Calculations on a nanosheet of Sn₃HfSe₈ (P3̄m1, No. 164) (layer count 3) with PBE+D3(BJ) yield a conduction band minimum below the vacuum level of 5.67 eV.
With LDA, we obtain for the (100) surface of TaSiAs (P4/nmm) (5.2 Å film) a density of electronic states g(E) within roughly 0.2 eV on either side of the Fermi level of 0.814 states/eV per atom.